amorphous SiO2 of low density, one Cl2 molecule by transition-state theory on PBE0-D3(BJ) on r2SCAN+rVV10 geometries (remark: not checked against measurements; the glass is a bond-switching model; uncertain by an order of magnitude or more; a real film may be far more permeable) → median log10 gas permeability over 5 cells (mol·m⁻¹·s⁻¹·Pa⁻¹, dilute limit, 200 °C) -14.6, median log10 gas permeability over 5 cells (mol·m⁻¹·s⁻¹·Pa⁻¹, dilute limit, 400 °C) -14.7, median log10 gas permeability over 5 cells (mol·m⁻¹·s⁻¹·Pa⁻¹, dilute limit, 900 °C) -14.6
gaseous Mo(OH)3, name: trihydroxomolybdenum by binary-encounter-Bethe (BEB) theory on Hartree-Fock orbitals with an ωB97M-V threshold (remark: not checked against measurements; Hartree-Fock's electronic state may differ from DFT's) → total electron-impact ionization cross section at the peak 9.79 Å², electron impact energy at maximum σ_ion 92 eV